DFT results

According to r2SCAN+U, FeSb4O12 (P1) has a nearest-neighbour bond length d(Sb–O) of 1.91 angstrom and a nearest-neighbour bond length d(Fe–O) of 1.95 angstrom.
At the r2SCAN + spin-orbit coupling level, C4H4N6O2 (P2_1/c) shows a bandgap (r2SCAN, SOC included) of 1.40 eV.
According to r2SCAN shifted to the HSE06 gap, Na2Mg2RuH8 (Pbam) has a na(589 nm) of 1.87, a refractive index nb at 589 nm of 1.93 and a nc(589 nm) of 1.99.
At the DFT-r2SCAN level, SmCo3B2 (P6/mmm) shows a stiffness coefficient c11 of 389 GPa, a stiffness coefficient c12 of 98.3 GPa, a stiffness coefficient c13 of 126 GPa, a stiffness coefficient c33 of 328 GPa and a stiffness coefficient c44 of 134 GPa.
According to r2SCAN+rVV10 shifted to the HSE06 gap, C9H9ClO (Fdd2) has an absorption threshold for vertical transitions at α = 1 μm⁻¹ of 4.33 eV, a computed onset–gap separation (E_onset − E_gap) of 0.19 eV, an absorption threshold for vertical transitions at α = 10 μm⁻¹ of 4.41 eV, an α_dir(589 nm) of 0.00 per μm and a maximum theoretical PV efficiency for a 0.5-micrometer-thick absorber (direct absorption only) of 0.0 %.
At the r2SCAN+rVV10 level, Ca(SCN)2·2H2O (Pnma) shows a convex hull distance ΔE_hull of 145 meV/atom, a crystal binding energy relative to isolated atoms of 4.52 eV atom⁻¹ and a mass density of 1.81 g/cm3.
According to DFT-r2SCAN, Zr6Ir7Al16 (Fm-3m) has a stiffness coefficient c11 of 271 GPa, a stiffness coefficient c12 of 119 GPa and a stiffness coefficient c44 of 113 GPa.
According to DFT-r2SCAN, Sr2Pd6Sb (C2/m) has a nearest-neighbour bond length d(Pd–Sb) of 2.62 angstrom and a nearest-neighbour bond length d(Sr–Pd) of 3.04 angstrom.
According to DFT-r2SCAN, EuYPd2 (Amm2) has a mean atomic volume of 23.5 Å³ per atom.
According to DFT-r2SCAN, Pd5Pt2Au (C2/m) has a spontaneous magnetization of 0.10 T and a DOS spin polarization at EF of -10 %.
According to DFT-r2SCAN, Ti3Fe5 (P4/mmm) has an optical dielectric constant (real part, 633 nm) of 3.4 and an imaginary part of the relative permittivity at 633 nm of 19.
At the r2SCAN+rVV10 level, ordered Hg0.5Cd0.5S (I-42d) shows a number of 5d electrons per mercury atom in filled states of 10, an occupied Hg 5d band center relative to the valence band maximum of -6.24 eV, a number of 4d electrons per cadmium atom in filled states of 10, an occupied Cd 4d band center relative to the valence band maximum of -7.85 eV, a number of 3p electrons per sulfur atom in filled states of 5.1 and an occupied S 3p band center relative to the valence band maximum of -2.37 eV.